Computed values

the first transition state in the aqueous cleavage of the Hf-O bond of Hf(OH)3-OHf(OH)3 (a cluster model of HfO2) by HF, 2 further explicit waters, etchant at 1 mol/L, a path on which the metal first binds the new group; at this point: Hf-F forms and H transfer | ωB97M-V/SMD//B3LYP-D4 | Hf-O WBO (bond to leaving group) 0.52 | IAO atomic charge at the Hf centre 1.82 e | IAO-derived partial atomic charge on the O being displaced -0.81 e | forming-bond Hf–F Wiberg index 0.05
second transition state in the aqueous cleavage of the Hf-O bond of Hf(OH)3-OZr(OH)3 (a cluster model of doped or mixed HfO2) by HF2⁻, 3 further explicit waters, etchant at 1 mol/L, a path on which the metal first binds the new group; at this point: Hf-F forms | ωB97M-V/SMD//B3LYP-D4 | Hf-O WBO (bond to leaving group) 0.45 | IAO atomic charge at the Hf centre 1.74 e | IAO-derived partial atomic charge on the O being displaced -0.84 e | forming-bond Hf–F Wiberg index 0.10
the second intermediate in the aqueous cleavage of the Hf-O bond of HfF3-OHf(OH)3 (a cluster model of HfO2) by HF2⁻, 3 further explicit waters, etchant at 1 mol/L, a path on which the metal first binds the new group; at this point: with the bond whole and a new group other than water on the metal | ωB97M-V/SMD//B3LYP-D4 | Hf-O WBO (bond to leaving group) 0.46 | IAO atomic charge at the Hf centre 1.87 e | IAO-derived partial atomic charge on the O being displaced -0.83 e
the second transition state in the aqueous cleavage of the Hf-O bond of Hf(OH)3-OY(OH)2(H2O) (a cluster model of doped or mixed HfO2) by H3PO4, 3 further explicit waters, etchant at 1 mol/L, a path on which the metal first binds the new group; at this point: H transfer | ωB97M-V/SMD//B3LYP-D4 | Hf-O WBO (bond to leaving group) 0.31 | IAO atomic charge at the Hf centre 1.73 e | IAO-derived partial atomic charge on the O being displaced -0.74 e